monoclinic ordered HgIn0.5Al0.5Cl2 in Cm, No. 8, neutral V_Cl (site 3 of 3), 32-atom cell | r2SCAN meta-GGA | calculated largest gap near EF: 0.946 eV | calculated gap between the highest occupied and lowest unoccupied levels: 0.000 eV
Pt3Se4Te2, Bi_Pt (next to 3 Se and 3 Te) in a sheet, 1 in 9 | GGA-PBEsol (remark: doubtful) | IP: 4.80 eV
orthorhombic Zr2Sn in Pnma, No. 62, (001) slab, 13.7 Å film | DFT-LDA (remark: doubtful: it includes the strain energy of another functional's geometry) | E_surf: 2.02 J/m2
tetragonal Y5Sc4In4 in I4/m, No. 87 | GGA-PBEsol | bulk modulus B0: 57 GPa
tetragonal Cs2PbF2Cl2 in I4/mmm, No. 139, (100) slab, 7.3 Å film | HSE06 hybrid DFT | E_surf: 0.20 J/m2
tetragonal MoIr in P4/mmm, No. 123, (110) slab, 3.9 Å film | LDA (VWN) (remark: doubtful) | density of states within about 0.2 eV of the Fermi energy: 1.033 states/eV per atom
CaYRh4Sn2 in P-6m2, (11-20) surface, 11.1 Å film | r2SCAN meta-GGA | workfunction: 3.97 eV
orthorhombic CuSiO3 in Pmma, No. 51, Ag_Cu, 1 in 8 | r2SCAN meta-GGA (remark: not the ground state) | total spin magnetic moment of the cell: 6 μ_B | maximum site-projected spin moment: 0.720 μ_B